We ran rVV10 on ScNbSe2Te2 (space group Pmn2_1, orthorhombic) and found that its calculated band-gap energy is 0.0 eV.
We ran GGA-PBE on the (11-20) surface of zinc germanium dinitride (space group P3m1, trigonal) (thickness t = 4.8 Å) and found that its valence band maximum below the vacuum level is 5.6 eV.
When an Al_Si center (8-fold site) in CsEuSi4 (space group Pmmm, orthorhombic) (1 of 16 replaced) is calculated with GGA-PBEsol, the electronic DOS in a window of about ±0.4 eV centered on the Fermi energy is 1.417 states/eV per atom, the spin polarization P close to the Fermi level is 72.67 %, the M_tot per cell is 27.38 μ_B and the max. atomic spin moment m_s is 6.629 μ_B.
When Sn3GeSi2 (space group P3m1, trigonal) is calculated with HSE, the calculated largest spacing between adjacent energy levels near the Fermi level is 0.467 eV and the calculated occupied-unoccupied gap is 0.467 eV.
When the (10-11) surface of C (space group R-3) (7.1 Å film, hydrogen-capped) is calculated with GGA-PBE (remark: doubtful: it includes the strain energy of another functional's geometry), the E_surf with the bulk solid and H2 molecules as reference states is -1.606 J m⁻².
We ran HSE06@PBE on the (110) surface of silver aluminum ditelluride (space group I-42d, tetragonal) (thickness t = 13.2 Å) and found that its calculated band-gap energy is 2.1 eV. As measured, bulk AgAlTe2 (chalcopyrite, I-42d) has a band gap of 2.27 eV (300 K).
When manganite (HMnO2) is calculated with GGA-PBEsol (remark: not the ground state; doubtful: the moment doesn't fit the electron count, so bands are partly filled on this k-mesh), the calculated occupied-unoccupied gap is 0.000 eV.
We ran r²SCAN on the (010) surface of ordered Zr0.5Ti0.5Si2 (space group Amm2, orthorhombic) (thickness t = 9.0 Å) and found that its electronic DOS in a window of about ±0.2 eV centered on the Fermi energy is 0.479 states/eV per atom.
We ran GGA-PBE on Cl substituting for S in Hf2S (space group P63/mmc) (1 in 8) and found that its a-axis length is 3.374 Å, its cell parameter along the c axis is 11.92 Å, its average bond length at the dopant site (6 nearest neighbors) is 2.699 Å and its change in cell volume per atom is 0.061 %.
We ran r²SCAN on a Cu_Ni center in Ni3Sn-type ZrNi3 (1 of 18 replaced) and found that its a-axis length is 5.265 Å, its cell parameter along the c axis is 4.305 Å, its average bond length at the dopant site (12 nearest neighbors) is 2.635 Å and its change in cell volume per atom is 0.568 %.
We ran GGA-PBE on a neutral P vacancy in InAlPSb (space group R3m) (28-atom cell, from the pure elements) and found that its defect formation enthalpy ΔH_f is 2.7 eV.
We ran optB86b-vdW on a two-dimensional crystal of brucite MgH2O2 (space group P-3m1, trigonal) (5L) and found that its calculated minimum direct energy gap is 3.002 eV.